InAlN (In fraction 0.25)/In₀.₂₅Al₀.₃₇₅Ga₀.₃₇₅N heterostructure grown on ZnO(0001)
functional: HSE06 with spin–orbit coupling
computed bandgap of In₀.₂₅Al₀.₇₅N: 3.56 eV